First-principles data

## Li2AgAuHfS4 [I222, No. 23]
PBEsol results
atomic volume: 21.2 Å3/atom

## BaNi2Sn2O7 [I4/mmm, No. 139]
LDA results
remark: not the ground state; doubtful
atomic volume: 11.8 Å3/atom

## CsAgPbF6 [P312, No. 149]
PBEsol results
atomic volume: 22.3 Å3/atom

## Ca3SeC3 [Cmmm, No. 65], +0.5% [010] uniaxial strain
PET-MAD-S 1.6+D3(BJ) (machine-learned potential) results
atomic volume: 20.7 Å3/atom

## CdSiN2 [I-42d]
HSE06 results
atomic volume: 11.8 Å3/atom

## Hf3TaP4 [P3m1, No. 156]
PBEsol results
atomic volume: 17.0 Å3/atom

## Al2B3As3Sb2 [Imm2], at 8 GPa
LDA results
atomic volume: 17.0 Å3/atom

## Cs3Bi3Te2SSe3 [Cm, No. 8]
PET-OMat-S (machine-learned potential) results
atomic volume: 36.9 Å3/atom

## MgLaSn [P6_3/mmc, No. 194]
r²SCAN results
atomic volume: 27.9 Å3/atom

## MgZnO2 [R-3m]
LDA+U results
atomic volume: 8.9 Å3/atom

## TiAgSn [F-43m, No. 216]
PET-OMat-S (machine-learned potential) results
remark: not the ground state
atomic volume: 21.4 Å3/atom

## IrRh [R-3m, No. 166]
r²SCAN+SOC results
atomic volume: 14.0 Å3/atom

## CdInGaSe2Te2 [C2, No. 5], -2.4% [001] uniaxial strain
AM05 results
atomic volume: 30.7 Å3/atom

## CeIrSi3 [I4mm, No. 107]
PBEsol+U results
atomic volume: 17.1 Å3/atom

## PdPtAg10 [C2/m]
PBEsol results
atomic volume: 16.2 Å3/atom

## BiInSe3 [P2_1/m, No. 11]
LDA results
atomic volume: 27.1 Å3/atom

## ordered Mg0.2Hg0.8Se0.8Te0.2 [I-4m2, No. 119], +1.2% isotropic strain within the (001) plane
PBEsol results
atomic volume: 29.5 Å3/atom

## V2W [C2/m, No. 12]
r²SCAN results
atomic volume: 14.1 Å3/atom

## ordered Cd0.4Hg0.4Zn0.2S [Imm2, No. 44]
r²SCAN results
atomic volume: 24.4 Å3/atom

## NiCoO2 [R-3m], +3.6% biaxial strain in the (0001) plane
optB88-vdW results
atomic volume: 10.2 Å3/atom

## Cs2ZnF5 [P4/mmm]
r²SCAN+SOC results
atomic volume: 21.3 Å3/atom

## OsIr7 [Fm-3m]
MS0 results
atomic volume: 13.8 Å3/atom

## ordered Sc0.6In0.2Al0.2N [R3m, No. 160]
r²SCAN results
atomic volume: 11.0 Å3/atom

## WTi5C4Si2 [P3m1]
r²SCAN results
atomic volume: 11.9 Å3/atom